Simulation summary

crystal & system & theory & remark & result \\
\hline
Br-loss channel forming HfClBr$_{2}$⁻ in DEA to gaseous HfClBr$_{3}$ & - & B2GP-PLYP-D3(BJ)//ωB97X-D3(BJ) & not checked against measurements & 0 K thermochemical threshold energy 3.27 eV \\
reaction Ru(EtCp)2* + H* → Ru(EtCp)* + EtCpH* on Ru(10-15) & EtCpH: 1-ethylcyclopentadiene & harmonic transition-state theory on optB88-vdW//rev-vdW-DF2 & the same calculation in rev-vdW-DF2 missed its lab check on barriers; the saddle is only one stage's, and another may be higher; DFT didn't follow the whole path & log10 of the forward rate constant in s⁻¹ at 200 °C, per site at unit coverages 0.1; log10 of the forward rate constant in s⁻¹ at 300 °C, per site at unit coverages 2.1; log10 of the forward rate constant in s⁻¹ at 400 °C, per site at unit coverages 3.6; log10 k$_{b}$ (s⁻¹ per site, unit coverages) at 300 °C -13.3 \\